DFT results

- ScBN2(11-20) surface in P3m1, 9.1 Å thick: vdW-DF-cx E_vac − E_CBM 1.07 eV
- LaPdCuSn2 intermetallic in P4/nmm, (100) facet, 6.7 Å thick: r²SCAN density of states within about 0.2 eV of the Fermi energy 0.743 states/eV per atom
- Rb2Se5 (rubidium selenide) in C2/m, (010) facet, 21.2 Å thick: HSE theoretical lowest direct band-gap energy E_dir 1.576 eV
- BaCa2Au2 intermetallic in Cmc21: WC density of states within about 0.4 eV of the Fermi energy 0.664 states/eV per atom
- LaCu2Zn2 intermetallic in I4/mmm, manganese-on-copper substitution, 1 of 10 replaced: r2SCAN+rVV10 density of states within about 0.4 eV of the Fermi energy 0.651 states/eV per atom, spin polarisation near the Fermi level -6.23 %, total magnetization of the cell 2.998 Bohr magnetons, maximum local spin moment 3.870 Bohr magnetons
- KScS2 (potassium scandium sulfide) in R-3m, (11-20) facet, 9.5 Å thick: HISS E_vac − E_VBM 5.36 eV
- Y2Si2O7 in P21/m, Br substituting for O (site 3 of 5), 1 in 28: r2SCAN+rVV10 total magnetization of the cell 1 Bohr magnetons, maximum local spin moment 0.052 Bohr magnetons
- Al2CS(110) surface in I-42d, 8.9 Å thick: r2SCAN+D3(BJ) E_vac − E_VBM 5.19 eV
- Sc2SnN in R-3m, (11-20) surface, 8.2 Å film: HSE theoretical band gap Eg 0.00 eV
- ordered Ta0.875Nb0.125(100) surface in I4/mmm, 9.3 Å thick: DFT-LDA (remark: doubtful: it includes the strain energy of another functional's geometry) E_surf 2.82 J m⁻²
- RbZnP (rubidium zinc phosphide) in P63/mmc, (11-20) facet, 8.1 Å thick: HSE theoretical band gap Eg 1.95 eV
- In2GaN3 (indium gallium nitride) in P-3m1, (10-10) facet, 5.5 Å thick: optB86b-vdW (remark: doubtful: it includes the strain energy of another functional's geometry) E_surf 2.02 J m⁻²